Ga dangling bond (backed by three N) with Ge in place of the Ga near the interface of Al2SiO5 on GaN(0001), at a depth of 0.8 Å in GaN, measured from interface 1 between its Ga face (0001) and Al2SiO5 by r2SCAN (remark: one site in one model; not checked against measurements) => passivation reaction energy (negative if exothermic) exchanging atoms with Ge and α-Ga (Fermi level at mid-gap of GaN) 1.25 eV